Calculated properties

* monoclinic AgBO$_{2}$ (Cc): r2SCAN meta-GGA heat of formation -1.62 eV per atom
* monoclinic Cu(C$_{4}$H$_{4}$N$_{2}$)(NO$_{3}$)$_{2}$·2H$_{2}$O (C2/c): r2SCAN+rVV10 D$_{calc}$ 2.20 g/cm³, decomposition energy (negative if stable) 460 meV atom⁻¹, cohesive energy 4.26 eV per atom
* trigonal In$_{7}$Sr$_{2}$ (P-3m1): the RPA on the volume (on r2SCAN's orbitals) V$_{RPA}$ 27.93 Å^3/atom
* orthorhombic IrDyGe$_{2}$ (Immm): r2SCAN+rVV10 (remark: 4f moments left out) net magnetic moment μ 0.00 μB per atom
* tetragonal Ga$_{2}$Mn (P4/mmm): r2SCAN meta-GGA bulk modulus 78 GPa
* hexagonal BaKP (P-62m), (10-10) face: r2SCAN meta-GGA γ$_{surf}$ 0.42 J/m2
* orthorhombic Ba$_{3}$Sb$_{2}$O (Pbam), (010) face: r2SCAN meta-GGA ionization energy 1.79 eV
* tetragonal MnHf$_{2}$Si$_{2}$ (P4/mbm): r2SCAN meta-GGA heat of formation -0.72 eV per atom
* cubic CdSeO$_{4}$ (F-43m): r2SCAN meta-GGA D$_{calc}$ 2.60 g/cm³, decomposition energy (negative if stable) 194 meV atom⁻¹, cohesive energy 3.29 eV per atom
* Li8La4TiNb7O28 (Pm): r2SCAN meta-GGA shear modulus 74 GPa, Young's modulus of elasticity 185 GPa
* alpha-Li$_{3}$N: derived from DFT (r2SCAN) r2SCAN mean-field band gap underlying one-shot GW 1.48 eV
* GdCuO3 (R-3c): r2SCAN+U volume per atom 10.9 Å^3/atom